{"formula": "BO₂SeY", "sg": "Cmc2₁", "case": "S_O center (next to 2 B), 1 out of 12", "xc": "HSE", "remark": "doubtful: it includes the strain energy of another functional's geometry", "energy of substitution [eV]": 4.15}
{"formula": "AlGaS₂Se", "sg": "Cm", "case": "Pb_Al center, 1 out of 6", "xc": "GGA-PBEsol", "remark": "doubtful", "energy of substitution [eV]": 2.61}
{"formula": "At₄Ta", "sg": "C2/m", "case": "S_At center (site 3 of 3), 1 out of 24", "xc": "rVV10", "energy of substitution [eV]": -0.19}
{"formula": "Nb₃O₁₀Sr₄", "sg": "I4/mmm", "case": "Ba_Sr center (9-fold site), 1 out of 8", "xc": "rev-vdW-DF2", "remark": "doubtful: it includes the strain energy of another functional's geometry", "energy of substitution [eV]": 0.29}
{"formula": "Pd₆Si₄Zr", "sg": "P-6m2", "case": "Pt_Pd center (11-fold site), 1 out of 36", "xc": "r2SCAN+SOC", "remark": "doubtful: it includes the strain energy of another functional's geometry", "energy of substitution [eV]": -0.20}
{"formula": "CoFeZr₄", "sg": "I422", "case": "Hf_Zr center, 1 out of 16", "xc": "GGA-PBEsol", "energy of substitution [eV]": -0.05}
{"formula": "Ba4N2FBr", "sg": "R-3m", "case": "As substituting for N, 1 in 8", "xc": "MACE-MPA-0 (machine-learned potential)", "energy of substitution [eV]": -0.49}
{"formula": "Cd₂O₈Si₂Sn", "sg": "C2/m", "case": "F_O center (site 2 of 4), 1 out of 16", "xc": "vdW-DF2", "remark": "doubtful: it includes the strain energy of another functional's geometry", "energy of substitution [eV]": 0.31}